[r2SCAN meta-GGA] SrNi₂Ge [P6₃/mmc]: incompressibility = 81 GPa
[r2SCAN meta-GGA] cadmium tin nitride [Pmc2₁]: incompressibility = 132 GPa
[r2SCAN meta-GGA] Ba₂YGaTe₅ [Cmc2₁]: incompressibility = 30 GPa
[r2SCAN meta-GGA] SrPd2Pt3 [P6/mmm]: incompressibility = 158 GPa
[r2SCAN meta-GGA] Ag2GeSe2S [Cmc21]: incompressibility = 50 GPa
[r2SCAN meta-GGA] ZrNb [P4/nmm]: incompressibility = 117 GPa
[r2SCAN meta-GGA] beta-BBO: incompressibility = 56 GPa; vs expt.: bulk modulus 60.6 GPa (β)
[r2SCAN+rVV10] ordered Cd₀.₇₅Zn₀.₂₅S [I4̄2m]: incompressibility = 67 GPa
[r2SCAN+rVV10] Cd₃BeS₄ [Pmn2₁]: incompressibility = 70 GPa
[r2SCAN meta-GGA] B2 MnNi: incompressibility = 152 GPa
[r2SCAN+rVV10] LiLa₂Ge₃ [Fmmm]: incompressibility = 71 GPa
[DFT-LDA] TiGeSi [C2/c]: incompressibility = 146 GPa
[r2SCAN meta-GGA] La₂AlS [Cmcm]: incompressibility = 56 GPa
[r2SCAN meta-GGA] Rh5Ir3 [P4/mmm]: incompressibility = 317 GPa
[r2SCAN+rVV10] HfZr₃BN₃ [Pm3̄m]: incompressibility = 243 GPa
[r2SCAN meta-GGA] Sc₃CoGe₂ [Pnma]: incompressibility = 89 GPa